DFT results

According to ωB97M-V/SMD//B3LYP-D4 with no outer waters, [Ga(NH3)(OH)(H2O)4]2+ in water (singlet octahedral complex) has a HOMO level of -11.019 eV, a LUMO energy (may be a diffuse state) of 0.203 eV, a ΔG_solv (implicit solvent) of -971.0 kJ mol⁻¹ and a total dipole moment (COM origin) of 8.25 D. According to r²SCAN+rVV10, a 4-atom Mo cluster on Cu(100) (lowest heaped or upright form) has a min. d(Mo–Mo), intracluster of 2.11 Å, a shortest adsorbate–Cu(surface) distance of 2.47 Å, an overall charge state of the cluster from Bader charge analysis of 0.88 e, a cluster-projected net spin moment, Hirshfeld scheme of 0.6 μB and a metal–support adhesion energy of the whole cluster, with the free cluster held in its adsorbed shape (positive if bound) of 7.97 eV. At the r2SCAN level, Li on Hf's site in monoclinic HfO2 (P21/c) (net spin 3 μB at charge +2 and 2 μB at charge +1) (remark: the same atoms are lower as another defect; the spin is unsure; one charge would lose its carrier to a band; depends on the cell's size; the host also self-traps holes; such barriers missed their lab check, and real ones can be far lower) shows a classical h⁺ capture barrier (CCD curve crossing, q_initial = +1) of 0.20 eV. According to optB88-vdW//r²SCAN+rVV10, the reaction MoO2Cl2 → MoOCl2* + O* at a full inhibitor layer of acetylacetone (enol) (bound by Hacac → C5H7O2* + ½ H2; 2.5 per nm²) on clean ruthenium (0001) surface (surface cell area 1.57 nm²) (remark: not checked against measurements; the inhibitors move aside, over an unknown barrier) has an ETS − E(separated reactants) of -0.54 eV, a reaction barrier from the adsorbed state of 0.46 eV, a TS energy on the inhibited surface relative to that on the uninhibited surface, each at its best site of 1.93 eV and a ΔE, separated reactants → adsorbed products of -0.92 eV. According to optB88-vdW//rev-vdW-DF2, H2/RhAl(110) with mixed Al/Rh termination (remark: the same calculation in rev-vdW-DF2 missed its lab check on binding energies) has a free energy of adsorption with harmonic vibrational contributions at 200 °C and 10 Pa of 0.54 eV, a free energy of adsorption with harmonic vibrational contributions at 300 °C and 10 Pa of 0.74 eV and a free energy of adsorption with harmonic vibrational contributions at 400 °C and 10 Pa of 0.93 eV. At the optB88-vdW//rev-vdW-DF2 level, the cyclo[CH(SiCl2)CHCHCHCH](a) → cyclo[CH(SiCl)CHCHCHCH](a) + Cl(a) step on a CoSi2(111) slab with Si termination (remark: the same calculation in rev-vdW-DF2 missed its lab check) shows a reaction barrier measured from the adsorbed reactant of 0.32 eV. At the ωB97M-V//ωB97X-D3(BJ) level, the gas-phase dissociation TiCl3(SMe)⁺ → TiCl3 + SMe⁺ (remark: not checked against measurements; unsure, as CCSD(T) disagrees) shows a dissociation energy at 0 K of 2.39 eV. According to HSE06 on r²SCAN geometries, an O atom (bonded to 1 In, 1 Ga and 1 Zn; 2.96 Å from the defect) at an O vacancy holding one H (charge -1; as H on metal; the missing O was bonded to 2 Ga and 1 Zn; nearest metals Zn at 1.5 Å, Ga at 1.7 Å, Ga at 2.1 Å, In at 3.3 Å and In at 3.8 Å) in amorphous InGaZnO4 of low density (5.24 g/cm³) (remark: such values missed their lab check; a learned potential made the glass; metals trap two of the electrons, and in HSE06 such forms are almost never as stable as charge +1) has a ¹⁷O NMR quadrupolar coupling parameter C_Q of 5.43 MHz. At the HSE06 + Boltzmann transport with a constant mean free path level, La3Pd4Zn4 (Immm) (r2SCAN structure, axes a < b < c) (remark: the same calculation in r2SCAN missed its lab check) shows an ordinary Hall coefficient R0 at 295 K in a weak field parallel to a (negative for electron-like carriers) of -2.75 ×10⁻¹⁰ m³/C, an ordinary low-field Hall coefficient RH for B ∥ b at 295 K (negative for electrons) of -0.044 ×10⁻¹⁰ m³/C, an ordinary Hall coefficient R0 in the low-field limit (T = 295 K, H ∥ c, negative for electrons) of -1.42 ×10⁻¹⁰ m³/C and an ordinary Hall effect (OHE) coefficient averaged over orientations at 295 K (weak field, negative for electrons) of -1.41 ×10⁻¹⁰ m³/C. At the rev-vdW-DF2//r²SCAN+rVV10 level, bis(cyclopentadienyl)dimethylhafnium adsorbed on a full inhibitor layer of acetic acid (bound by AcOH → C2H3O2* + ½ H2; 7.4 per nm²), less one molecule per cell, on clean tungsten (110) surface (surface cell area 1.48 nm²) (remark: not checked against measurements) shows a molecular adsorption energy (negative if bound) of -0.40 eV. According to ωB97M-V//ωB97X-D3(BJ), an intermediate in the oxidative addition reaction Pt(CH3)2 + N2H4 → Pt(CH3)2(NH2)2 in the gas phase (total spin 0, having both the existing and the new bonds) (remark: not checked against measurements) has a H(298 K) − ΣH(free reactants, 298 K) of -76.0 kJ mol⁻¹. According to r²SCAN+rVV10, HfO2:Ti (6.25 cat%) in the monoclinic P21/c phase (coherent with the (111) plane of the polar phase at +1% biaxial strain, in its own most stable orientation, one SQS supercell (Hf30Ti2O64)) (remark: not checked against measurements; the monoclinic phase is strongly distorted) has an energy above the polar Pca2_1 film of 38.7 meV per formula unit. According to DD-r²SCAN, a substitutional F impurity at the O site complexed with a substitutional Al impurity at the Hf site in HfZrO4 (HZO) (Pc) (ordered alloy, lowest-energy configuration for each charge state) (remark: not checked against measurements) has a charge-state -2 relaxation volume, Fermi level pinned to the valence band edge of 3.4 Å3, a relaxation volume for q = -2, EF at the CBM of -0.9 Å3, a ∂E^f/∂ε_biax, (001) plane, tensile ε > 0, q = -2, EF = VBM of 11 meV/% and a rate of change of formation energy with axial tensile strain, stress applied along [100] only, charge -2, electron chemical potential at the valence band maximum of 26 meV/%. According to PBEsol, interstitial F (F(i)) diffusion in Ag (elemental silver) (path: the lowest for long-range travel) (remark: this method missed its lab check) has an activation volume for migration (positive when the barrier increases with pressure) of 2.0 Å3, a lowest slope of migration energy vs. tensile biaxial strain in the (111) plane among hop orientations of -102 meV/%, a strain derivative of the migration barrier for biaxial strain in the (111) plane (tensile positive), maximum over orientations of 12 meV/% and a strain coefficient of the migration energy under uniaxial tension along [100] of -2 meV/%. At the RPBE level, the Σ81 (778)[1-10] symmetric tilt grain boundary in bcc Ta (remark: not checked against measurements; a lower structure may exist; may depend on the cell's size) shows a work of separation into two free surfaces of 3.95 J m⁻². At the PBEsol level, GaAs (gallium(III) arsenide) (F-43m) (biaxial tension, εxx = εyy, σzz = 0, z ⊥ (110)) (remark: not checked against measurements) shows a biaxial σ_ideal (true stress, first peak) of 12.0 GPa and a biaxial engineering strain ε_peak corresponding to the peak stress of 18 %. According to ωB97M-V/C-PCM//B3LYP-D4, OH⁻-mediated Zr–O bond scission in the ZrO2 model cluster ZrF3-OZr(OH)3 in water (3 additional explicit water molecules, 1 M etchant, hydrolysis) (remark: this method missed its lab check; the change with temperature is unreliable; the metal has fewer neighbors than in many solids, so may react far more easily than its film; the metal may hold too few waters; ωB97M-V's barriers on metals are below measured ones; forms with a further bridge, which can be much lower, were left out) has a base-10 logarithm of the per-bond Eyring rate in s⁻¹ at 80 °C and an etchant concentration of 1 mol L⁻¹ of 2.1. At the r2SCAN level, a Zn atom (bonded to 5 O; 3.62 Å from the defect) at interstitial H (charge -1; as H on metal; nearest metals Zn at 1.7 Å, Zn at 1.7 Å, Zn at 2.8 Å, Ga at 2.8 Å and Zn at 3.1 Å) in amorphous Ga-Zn oxide (Ga:Zn = 1:2) (remark: such values missed their lab check; a learned potential made the glass; usually not the lowest form at this charge) shows an electric quadrupole interaction constant C_Q(⁶⁷Zn) of -22.8 MHz and a η (EFG) of 0.72. At the HSE06-D3(BJ)//r²SCAN+rVV10 level, (dimethylamino)trimethylsilane adsorbed on amorphous Si3N4 with 4.3 × 10¹⁴ F/cm² and 4.3 × 10¹⁴ NH/cm² (surface cell area 1.16 nm²) (remark: not checked against measurements; one patch of a glass that a learned potential made; the slab has a lower form) shows a molecular adsorption energy (negative if bound) of -0.85 eV. According to RPBE on r²SCAN geometries, a substitutional Si impurity at the W site in WN (tungsten mononitride) (Pm-3m) (element-rich limits at μi = μi(pure element) or where a vacancy formation energy reaches zero, other compounds neglected) (remark: not checked against measurements) has a defect formation energy of dissolved Si, W-rich chemical potentials, bulk Si reference of 2.40 eV and a defect formation energy of dissolved Si, N-rich chemical potentials, bulk Si reference of 1.93 eV. According to r2SCAN, P_W at the (114)[1-10] symmetric tilt grain boundary in C11b WSi2 (one solute per 0.82 nm² of GB, occupying the W site that is most compressed) (remark: not checked against measurements) has an energy of the segregated solute minus that of the solute on a substitutional site in bulk WSi2 of -0.90 eV. According to rev-vdW-DF2//r²SCAN+rVV10, the etch step (*Ge)GeCl3 + HCl(g) → *GeH + GeCl4(g) (HCl breaking the last Ge-Ge back bond; once the site has reacted with 2 HCl) on Cl-terminated Ge(111) with one Cl per top-layer Ge atom (1.25 nm² supercell) (remark: r2SCAN+rVV10 missed its lab check on barriers; a barrierless path may exist; a lower path may exist; includes the strain of a crowded layer; its electronic state is in doubt; other bonds change too) has an energy barrier from the adsorbed state of 2.01 eV, a transition-state energy vs. reactants at infinite separation of 1.86 eV, a reverse barrier from the adsorbed products of 3.41 eV and a highest overall barrier between any state and a later state, with the desorption step counted of 2.01 eV. According to B2GP-PLYP-D3(BJ)//ωB97X-D3(BJ), the gas-phase dissociation AlHEt2 → AlEt2 + H (remark: not checked against measurements) has a bond dissociation energy at 0 K of 3.51 eV. According to transition-state theory on optB88-vdW//r²SCAN+rVV10, the reaction pyridine → C5H4N* + H* (by C-H scission) on native oxide of Co metal (wurtzite CoO(0001) model, 5.7 bridging OH groups per nm²) (1.40 nm² surface unit cell, gas-phase pressure of 10 Pa) (remark: r2SCAN+rVV10 missed its lab check on sticking probabilities; a by-product's leaving isn't counted; a lower path may exist; includes a rearrangement of the surface; other bonds change too; the product can fall back, so it assumes a further step that takes 1 s; this method nearly closes the oxide's gap) has a log10 of the net turnover frequency in s⁻¹ at 150 °C, neglecting competing reactions of -3.5, a log10 of the net turnover frequency in s⁻¹ at 250 °C, neglecting competing reactions of -4.7, a log10 of the net turnover frequency in s⁻¹ at 350 °C, neglecting competing reactions of -6.0 and a log10 of the net turnover frequency in s⁻¹ at 450 °C, neglecting competing reactions of -6.9. At the r²SCAN+rVV10 level, NMe3 adsorbed on α-cristobalite SiO2(101) with 2.4 OSiMe3 and 2.4 OH per nm² (coverage 0.61 per nm², intact) (remark: not checked against measurements; distant slab atoms move, so it may depend on the cell's size; one of several forms of this termination) shows a ΔE_ads (negative means binding) of -0.64 eV. According to HSE06 ΔSCF on r²SCAN+rVV10 geometries, a surface Al atom (bonded to 5 O; 1.4 Å below the adsorbate-free surface's top heavy atom) beside the adsorbed product of the step O-MoCl4* + H2O → O-MoCl3(OH)* + HCl (earlier: MoCl5 binds at O-H and loses Cl as HCl) on hydroxylated α-Al2O3(0001) (15.3 bridging OH/nm²) (adsorbate coverage of 0.73 per nm²) (remark: its lab check passed, but had no case like this; its calibration, in a metal, may not carry over; the product may have lower forms) has a BE(Al 2p3/2) relative to E_vac of the surface prior to adsorption (single-line experimental calibration) of 77.81 eV. According to DLPNO-CCSD(T)/CBS//B3LYP-D4 plus ωB97M-V/SMD solvation, Si–H bond oxidation in Si(OH)3-H by aqueous H2O2 (with 3 more explicit water molecules and 1 mol dm⁻³ etchant, oxidation in more than one step, not the most favourable route found) (remark: this method missed its lab check) has a Gibbs free energy barrier at 25 °C (largest rise from the reactants or any preceding minimum) of 128.0 kJ mol⁻¹. According to scalar-relativistic Hartree-Fock, an isolated pair of neutral Rb and Te atoms (lowest electronic state found, head-on collision, by centre-of-mass energy) (remark: not checked against measurements) has a minimum internuclear distance at a collision energy of 1000 eV of 0.697 Å and a minimum internuclear distance at a collision energy of 3000 eV of 0.4881 Å. At the r²SCAN on HSE06 geometries level, Mo on a lattice site in Si (silicon) (charge 0, spin 1, about Td symmetry, nucleus: Si with 3 Si at 2.35 Å and 1 Mo at 2.45 Å, 2.45 Å from the atom with the most spin, mean of 4 alike) shows a Voronoi spin population of the atom of 0.007 electrons. According to CCSD(T)//ωB97X-D3(BJ), the gas-phase dissociation SiH3(CH2Ph) → SiH3 + CH2Ph (remark: not checked against measurements) has a bond dissociation energy at 0 K of 3.22 eV. According to harmonic transition-state theory on rev-vdW-DF2, SiH2OC(CH3)(CHC(CH3)(O))(ads) → SiHOC(CH3)(CHC(CH3)(O))(ads) + H(ads) on Mo(110) (remark: this method missed its lab check on barriers) has a lg(k_fwd/s⁻¹) at 200 °C of 13.0, a lg(k_fwd/s⁻¹) at 300 °C of 13.1, a lg(k_fwd/s⁻¹) at 400 °C of 13.1 and a log10 of the reverse rate constant in s⁻¹ at 300 °C, per site at unit coverages of 10.6. According to r²SCAN + T-matrix and Boltzmann transport, W on Ga's site in zinc-blende GaP (F-43m) (charge -1, no free-carrier scattering, 1e20 defects/cm³) (remark: this method missed its lab check on dopants that give free carriers; the defect's scattering is probably a little low) has a lattice thermal conductivity at 300 K with defect scattering from force-constant changes only of 79.5 W m⁻¹ K⁻¹.